the gas-phase dissociative electron attachment e⁻ + PtO2 → PtO + O⁻ by r²SCAN-D4//ωB97X-D3(BJ) (remark: not checked against measurements) => thermochemical threshold energy at 0 K 3.55 eV
third transition state in the aqueous cleavage of the In-O bond of In(OH)2(H2O)-OSn(OH)3 (a cluster model of an oxide of In, Ga, Zn or Sn, such as IGZO or ITO) by oxalic acid, 3 further explicit waters, etchant at 1 mol/L, a path on which the metal first binds the new group; at this point: In-O breaks by ωB97M-V/SMD//B3LYP-D4 => In-O Wiberg bond order (bond to the leaving group) 0.10, intrinsic atomic orbital charge on the central In 1.59 e, intrinsic atomic orbital charge on the leaving O -0.89 e
amorphous InGaZnO_x (In/Ga/Zn molar ratio 2/1/3), O atom (neighbours Ga at 1.86 Å (which has 3 O), In at 2.14 Å (5 O), In at 2.16 Å (6 O); 2.9 Å from the defect) at an O vacancy (charge +1; the missing O was bonded to 1 In, 1 Ga and 2 Zn; nearest metals Ga at 1.8 Å, Zn at 2.2 Å, Zn at 2.3 Å, In at 2.5 Å and Zn at 3.5 Å) by r2SCAN (remark: not checked against measurements; a learned potential made the glass; this form is never the stable one in HSE06) => isotropic ¹⁷O hyperfine coupling -39.7 MHz, principal ¹⁷O hyperfine value (smallest in size) -31.2 MHz, principal ¹⁷O hyperfine value (middle in size) -31.6 MHz, principal ¹⁷O hyperfine value (largest in size) -56.2 MHz
glassy InGaZnO₄, O atom (bonded to 3 In and 1 Ga; 3.30 Å from the defect) at interstitial H (charge +1; as a hydroxyl; nearest metals In at 2.5 Å, In at 2.7 Å, Ga at 2.7 Å, Ga at 2.9 Å and In at 3.1 Å) by HSE06 on r²SCAN geometries (remark: such values missed their lab check; a learned potential made the glass) => quadrupole coupling C_Q of ¹⁷O 2.76 MHz
antipolar orthorhombic (Pbca) HfO₂ doped with 3.12 cat.% Sr, charge-compensated by oxygen vacancies on 1.56% of the O sites, εxx = εyy = 0% referred to the polar phase's (111) plane, this phase's own lowest-energy orientation, one SQS realization, Hf₃₁SrO₆₃ by r2SCAN (remark: not checked against measurements) => energy relative to the polar Pca21 film -16.0 meV per formula unit
amorphous InGaZnO_x (In/Ga/Zn molar ratio 2/1/1), Zn atom (neighbours O at 1.86, 1.91, 1.98 and 2.11 Å; nearest metal Zn at 2.72 Å), non-defective cell, melt-quench realization 3 by LAK ΔSCF on r²SCAN geometries (remark: not checked against measurements; a learned potential made the glass) => core-level Zn 2p binding-energy shift (relative to its element's mean in the defect-free film) 0.02 eV
amorphous InGaZnO_x (In/Ga/Zn molar ratio 3/1/1), O atom (neighbours Ga at 1.86 Å (which has 4 O), Ga at 2.06 Å (4 O), In at 2.18 Å (6 O), In at 2.33 Å (6 O); 2.35 Å from the defect) at an O vacancy (charge 0; the missing O was bonded to 1 In and 2 Ga; nearest metals Ga at 1.6 Å, In at 1.7 Å, Ga at 2.4 Å, Zn at 2.6 Å and In at 3.4 Å), broadening of 1 eV, energy axis shifted so the ZnO peak matches experiment by r²SCAN with half a core hole (remark: such values missed their lab check; a learned potential made the glass) => onset of the O K-edge absorption (where the cross-section reaches 0.25 Mb) 532.36 eV, centroid of the O K-edge absorption (over 528 to 548 eV) 538.51 eV, peak energy of the O K-edge absorption (1st of 2 peaks) 534.4 eV, peak energy of the O K-edge absorption (2nd of 2 peaks) 539.1 eV
otherwise H-covered 4H-SiC(000-1), reaction SiCl2(g) + CH3* → CH2(SiHCl2)* (insertion in a surface bond) at a surface C atom, a neighbouring C bears H, 0.98 nm² cell by r²SCAN+rVV10 => Si-C distance at the transition state (a bond that the reaction forms) 2.30 Å, Si-H distance at the transition state (a bond that the reaction forms) 1.48 Å, C-H distance at the transition state (a bond that the reaction breaks) 1.81 Å, lower bound on the transition state's imaginary frequency 1107 cm-1
AlN(0001), with NH2 on three in four of the top Al atoms and NH3 on the rest, band of the antisymmetric deformation of NH3 bonded to Al (mixed with the scissor of NH2 bonded to Al; 7 modes per cell), 1.0 nm² cell by rev-vdW-DF2 (remark: the slab has an unscreened polarization field) => harmonic wavenumber (intensity-weighted mean) 1606 cm-1
amorphous SiO2 with 4.1 OH per nm², MoO2Cl2 adsorbed on a full inhibitor layer of CF3COOH (bound by CF3COOH + OH* → C2O2F3* + H2O; 3.4 per nm²), less one molecule per cell,, 1.45 nm² cell by r²SCAN+rVV10 (remark: not checked against measurements; one patch of a glass that a learned potential made; the slab has a lower form) => molecular adsorption energy (negative if bound) -0.73 eV
substitutional defect Pd_Te in an unsupported 2H-MoTe₂ sheet one monolayer thick by r²SCAN+rVV10 => most stable charge with Fermi level in mid gap 0.00 e
amorphous InGaZnO_x (In/Ga/Zn molar ratio 4/2/3), In atom (bonded to 5 O; 2.68 Å from the defect) at an O vacancy (charge +2; the missing O was bonded to 2 In, 1 Ga and 1 Zn; nearest metals Zn at 1.8 Å, Ga at 2.5 Å, In at 2.6 Å, In at 2.7 Å and Zn at 3.5 Å) by HSE06 on r²SCAN geometries (remark: such values missed their lab check, which had only other elements; a learned potential made the glass; the structure isn't a minimum in HSE06) => quadrupole coupling C_Q of ¹¹⁵In 358 MHz
bare Mo(110), MoCl5 adsorbed on a full inhibitor layer of aniline (bound by aniline → C6H6N* + ½ H2; 2.6 per nm²), 1.54 nm² cell, gas at 10 Pa by transition-state theory on r²SCAN+rVV10 (remark: not checked against measurements; each molecule is taken to wait as the bound ion; the adsorbed precursor is ionized, so this holds only at about one per cell; with estimated vibrations) => log10 of the equilibrium fractional coverage by the intact molecule, ignoring reactions (400 °C) 0.0
amorphous InGaZnO_x (In/Ga/Zn molar ratio 2/2/1), O atom (bonded to 1 In, 1 Ga and 2 Zn; 3.92 Å from the defect) at interstitial H (charge +1; as a hydroxyl; nearest metals Ga at 2.3 Å, Zn at 2.6 Å, Ga at 2.9 Å, In at 3.1 Å and Ga at 3.2 Å) by HSE06 on r²SCAN geometries (remark: such values missed their lab check; a learned potential made the glass; includes a lasting rearrangement of the glass) => quadrupole coupling C_Q of ¹⁷O 2.08 MHz
rutile TiO₂ supercell (8 formula units) with 2 Sc substituting for Ti and 2 F for O, relaxed to zero stress, lowest-energy configuration sampled, SG P1 by PBEsol (remark: not checked against measurements) => lowest zone-center optical phonon (24-atom cell, no LO-TO splitting) 85 cm-1, highest zone-center optical phonon (24-atom cell, no LO-TO splitting) 808 cm-1
lone ruthenium atom adsorbed on the (101̄2) plane of its own hcp crystal (Ru), unreconstructed surface, lowest-energy termination by r2SCAN (remark: this method missed its lab check; uses lower magnetic states in which it wasn't relaxed) => migration barrier (along [010]) 0.93 eV, activation energy of diffusion, formation plus migration (along [010]) 1.24 eV, migration barrier (across [010]) 1.87 eV, activation energy of diffusion, formation plus migration (across [010]) 2.18 eV
(NH₂ + H)/Si(100)-(2×1) with one pair on every dimer and all pairs oriented alike along the row, band of the symmetric N-H stretch of weakly hydrogen-bonded NH2 bonded to Si (one mode per cell) at the reacting site after the step N-H* + MoO2Cl2 → N-MoO2Cl* + HCl, lateral cell size 1.2 nm² by PBEsol (remark: not checked against measurements; the product may have lower forms; rough, from few k-points) => infrared intensity (per cell, summed over both in-plane directions) 270 km/mol
Si (Fd-3m) with B on 0.781% of the Si sites (3.9×10²⁰ cm⁻³), periodic array of neutral dopants, at the undoped r2SCAN lattice by r2SCAN (remark: the same calculation in HSE06 missed its lab check) => change from spin-orbit coupling in the optical effective mass (undoped host with as many holes in rigid bands) 3 %
isolated neutral Cr–Pt atom pair, collision: head-on, energy: CM frame, electronic state: lowest found by scalar-relativistic MP2 (remark: not checked against measurements; lacks spin-orbit coupling, which matters here) => distance of closest approach (at 30 eV) 1.294 Å, distance of closest approach (at 100 eV) 1.068 Å
Hf₂CuGe₄ (space group Cmcm, No. 63), r2SCAN cell and atomic positions, with b > a > c by HSE06 + Boltzmann transport with a constant mean free path (remark: not checked against measurements) => transverse orbital magnetoresistance Δρ/ρ (averaged over three axes, with field times mean free path at 100 T nm) 3.9 %, transverse orbital magnetoresistance Δρ/ρ (averaged over three axes, with field times mean free path at 1000 T nm) 84 %, longitudinal orbital magnetoresistance Δρ/ρ (averaged over three axes, with field times mean free path at 100 T nm) 2.1 %, longitudinal orbital magnetoresistance Δρ/ρ (averaged over three axes, with field times mean free path at 1000 T nm) 25 %
gaseous Mo(PF3)4, name: tetrakis(trifluorophosphine)molybdenum by ωB97M-V//ωB97X-D3(BJ) => Mo 4d share of the extra electron's orbital in the relaxed anion 31 %, P 3p share of the extra electron's orbital in the relaxed anion 31 %, Mo 5s share of the extra electron's orbital in the relaxed anion 11 %, F 2p share of the extra electron's orbital in the relaxed anion 7 %, P 3s share of the extra electron's orbital in the relaxed anion 7 %, share of the extra electron's orbital in the relaxed anion that lies outside the free atoms' occupied shells 12 %
monoclinic Ga₂O₃, Nᵢ center, total magnetization (μB): 0 for q = +3, 1 for q = +2, metastable minimum for q = +3 by DD-r²SCAN (remark: the same atoms are lower as another defect; such values missed their lab check) => emission width at 0 K (electron capture at charge +3) 0.65 eV
monoclinic ZrO₂ (space group P2₁/c, No. 14), F(O)–V(O) complex, charge 0, spin 1/2, on the O site with 4 Zr at a mean 2.21 Å and the O site with 3 Zr at a mean 2.09 Å, about C1 symmetry, nucleus: Zr with 7 O at 2.04 to 2.29 Å, 5.81 Å from the atom with the most spin by r²SCAN on HSE06 geometries => net spin on the atom (in its Voronoi cell) 0.010 electrons
a-HfO₂ with a surface OH coverage of 6.7 per nm², (cyclopentadienyl)tris(dimethylamido)hafnium adsorbed on a full inhibitor layer of isopropanol (bound by iPrOH + OH* → C3H7O* + H2O; 5.0 per nm²), lateral cell area: 1.19 nm² by optB88-vdW//r²SCAN+rVV10 (remark: not checked against measurements; one patch of a glass that a learned potential made) => molecular adsorption energy (negative if bound) -1.03 eV